Calculations on the (001) surface of Al (Fm-3m) (6.0 Å film) with rSCAN (remark: doubtful) yield a work function of 4.54 eV. As measured, it has a work function of 4.41 eV (fcc, (001) face). With r²SCAN, we obtain for In replacing Ge (8-fold site) in Ge4Ni5PdPt (P3m1) (sublattice concentration 1/12) a lattice constant a of 3.944 Å, a lattice constant c of 11.16 Å, a mean distance from the doped site to its 8 nearest neighbours of 2.659 Å and a change in volume per atom of 1.010 %. With PET-OMAD-S+D3(BJ) (machine-learned potential), we obtain for a sheet of Bi2S2Te (R3m) (2 layers) a cleavage energy of 0.70 J/m2. Calculations on the AlRu6Ti5(001) surface (Immm) (6.4 Å thick) with r²SCAN yield a mean distance to the nearest neighbour of 2.577 Å, a distance between the film's outermost nuclei of 4.319 Å and a shortest distance between two atoms of 2.559 Å. Calculations on Ag replacing Zr in S3Zr (P2_1/m) (sublattice concentration 1/8) with LDA (remark: doubtful: it includes the strain energy of another functional's geometry) yield a substitution energy of 7.01 eV. With r²SCAN, we obtain for CuIrO3 (C2/m) a lattice constant a of 5.341 Å, a lattice constant b of 8.348 Å, a lattice constant c of 5.674 Å, a density of 8.901 g/cm³, a mean distance to the nearest neighbour of 1.935 Å and a β of the conventional cell of 116.4 °. Calculations on the (10-11) surface of Nb6Ru7 (R-3m) (4.4 Å film) with HSE06 yield a calculated band gap of 0.00 eV. With mBEEF, we obtain for In2Ni6SbSn (P-6m2) a density of states within about 0.4 eV of the Fermi level of 0.572 states/eV per atom. Calculations on the alpha-Br2Ga(001) surface (Pnna) (15.0 Å thick) with HSE06 yield an electron affinity of 3.14 eV. With r²SCAN, we obtain for Sb substituting for Zn in Ba2ZnO3 (C2/c) (1 in 4) (remark: doubtful: the cells may be in different spin or electronic states, so their differences needn't come from the stated change) a mean distance from the doped site to its 4 nearest neighbours of 2.135 Å and a change in volume per atom of 3.599 %. With PBEsol, we obtain for CsCuSe (Cmcm) an elastic Debye temperature of 122.4 K. With HSE06, we obtain for Cs2TiClBr5 (I4mm) a lattice constant a of 7.720 Å, a lattice constant c of 10.92 Å, a density of 3.819 g/cm³, a mean distance to the nearest neighbour of 2.772 Å and a shortest distance between two atoms of 2.318 Å. Calculations on Ca2LaInSeS3 (Pm) with HSE06 yield a formation energy of -1.83 eV/atom. Calculations on the C2TaZr(010) surface (Pmmn) (4.6 Å thick) with HSE06 (remark: doubtful: it includes the strain energy of another functional's geometry) yield a surface energy of 1.86 J/m2. Calculations on a neutral missing Ag atom in AgHS (C2/m) (24-atom host supercell) with r²SCAN yield a mean outward shift of the defect site's first shell of neighbours of -0.067 Å and a largest shift of a host atom of 1.400 Å. With r²SCAN, we obtain for Si replacing C in CIn2La6O (Fm-3m) (sublattice concentration 1/4) (remark: doubtful) a substitution energy of 1.27 eV.